Simulation summary

| Compound | Case | Theory | Remark | Result |
|---|---|---|---|---|
| amorphous Si3N4 with 4.3 NH2 and 4.3 NH per nm² | H2 adsorbed on a full inhibitor layer of trichloro(propyl)silane (bound by Si(nPr)Cl3 + H* → SiC3H7Cl2* + HCl; 2.6 per nm²), 1.16 nm² cell | r2SCAN+rVV10 | one patch of a glass that a learned potential made; the slab has a lower form | shortest H–Cl distance between the molecule and the surface (H in the molecule, Cl in the surface) 2.96 angstrom; Q_Bader(adsorbate) 0.00 e |
| Si(100)-(2×1):Cl with one Cl per dimer atom | butanethiol adsorbed, 1.18 nm² cell | r2SCAN+rVV10 | - | shortest H–Cl distance between the molecule and the surface (H in the molecule, Cl in the surface) 2.86 angstrom |